{"compound": "face-centered tetragonal indium metal", "method": "GGA-PBEsol", "elastic tensor component C44 [GPa]": 12.40, "experiment": "C44 = 6.55 GPa (single crystal, 293 K)"}